Crystal, Symmetry, Functional, Remark, Magnetization M [μ_B/atom]
trigonal CaBe₂P₂, "P-3m1, trigonal", r2SCAN meta-GGA, -, 0.00
GdZnIn, P63mc, DFT (PBE), -, 0.00
GaSiS, R-3m, optB86b-vdW, -, 0.00
rhombohedral SnP₂S₆, "R3, rhombohedral", r²SCAN+rVV10, -, 0.00
monoclinic Sr₂IrVO₆, "C2/m, monoclinic", r2SCAN meta-GGA, -, 0.00
tetragonal K₂PtI₄Br₂, "I4/mmm, tetragonal", r²SCAN+rVV10, -, 0.00
AgBiCd2Se4, P3m1, r2SCAN meta-GGA, -, 0.00
monoclinic ZnC₂O₄·2H₂O, "C2/c, monoclinic", r²SCAN+rVV10, -, 0.00
cubic La₃As₄, "I-43d, cubic", DFT (PBEsol), -, 0.00
TaVBe, Imma, r2SCAN meta-GGA, -, 0.00
orthorhombic EuRh₂In, "Cmcm, orthorhombic", DFT (PBE), -, 1.64
tetragonal TbAu₂Si₂, "I4/mmm, tetragonal", r2SCAN meta-GGA, 4f moments left out, 0.00